Simulation summary

crystal, space group, system, theory, remark, result, measured
Cs3MnO3, P1, -, DFT (r2SCAN), -, calculated largest eigenvalue gap in the neighborhood of the Fermi level 1.796 eV; calculated electronic gap between occupied and empty levels 1.796 eV, -
CaC2-type YC2 (001) surface, -, 12.3 Å film, DFT (r2SCAN), -, surface energy 1.13 J m⁻², -
Sr3Ag2In9, C2/m, -, DFT (LDA), -, average DOS within approximately ±0.4 eV of the Fermi level 0.308 states/eV per atom, -
Rh2MoO6 (001) surface, P42/mnm, 18.0 Å film, hybrid DFT (HSE06), -, ionisation energy 4.30 eV, -
Si6C5Ge, C222, "neutral Si vacancy (4-fold site), 48-atom cell", r²SCAN+D3(BJ), doubtful: the cell isn't fully relaxed, M_tot per cell 2 μB; maximum spin magnetic moment on a single atom 0.384 μB, -
NiCuSn6, R-3, -, SevenNet-0 (machine-learned potential), -, Hill shear modulus 3.66 GPa; Hill-averaged Young's modulus 10.75 GPa; single-crystal elastic constant C11 72.76 GPa; single-crystal elastic constant C12 57.81 GPa; single-crystal elastic constant C13 51.34 GPa; single-crystal elastic constant C33 62.69 GPa, -
SrMg5Zn2, Immm, "neutral Mg vacancy (9-fold site), 24-atom cell", DFT (r2SCAN), -, average DOS within approximately ±0.4 eV of the Fermi level 0.458 states/eV per atom, -
NaPSe3, P-1, -, DFT (r2SCAN), -, cell volume per atom 26.8 Å³ per atom, -
Ga4Al4As7Sb, Cm, "neutral Al vacancy (site 1 of 4), 32-atom cell, from the pure elements", MACE-MPA-0 (machine-learned potential), -, formation energy 3.07 eV, -
LaCuO3, Imma, -, DFT (r2SCAN), -, lattice parameter along the a axis 5.420 Å; cell parameter along the b axis 7.668 Å; lattice parameter c 5.511 Å, -
Ga11GeSe6S6, P3, far pair, r²SCAN+rVV10, doubtful: the reference from which the result counts may be unsound, binding energy E_b of the defect pair (negative for attraction) -0.649 eV, -
ZrO2 (110) surface, Pca21, 7.3 Å film, r²SCAN+D3(BJ)-ATM, -, electron affinity χ 1.92 eV, ZrO2 (phase not stated): electron affinity = 2.4 eV